First-principles data

Crystal & Case & Method & Remark & Result \\
\hline
tantalum-doped Zn2SnO4 (P4122) (Ta on 6.25% of Sn sites, 7.7 × 10²⁰ Ta atoms per cm³) & periodic array of neutral dopants, at the undoped r2SCAN lattice, no spin-orbit coupling & DFT-r2SCAN & not checked against measurements & Fermi level above the conduction band edge 0.940 eV \\
HI adsorbed on Mo(110) precovered with 2.3 (EtCp) per nm² & 1.75 nm² cell & RPBE//rev-vdW-DF2 & the same calculation in rev-vdW-DF2 missed its lab check on clean surfaces; an adsorbed state may be short-lived; only a state on top of the layer, and a chemisorbed one may have been missed & adsorption energy (negative if bound) 0.09 eV \\
O-deficient site (V_O) with added H close to the a-La2O3/a-SiO2 interface & 2.4 Å into the amorphous La2O3 from interface 1 & TASK & one site in one model; the passivant doesn't stay bonded at the defect; an unsure charge correction; its depth differs with its charge; the same calculation in HSE06 missed its lab check & transition level above valence band of amorphous La2O3 (+3/+1) 2.11 eV \\
an extra Ga atom in amorphous ZrB2 & relaxed from the largest voids, mean over sites & PBEsol on r²SCAN geometries & not checked against measurements; a learned potential made the glass & solution energy (against bulk Ga) 0.44 eV \\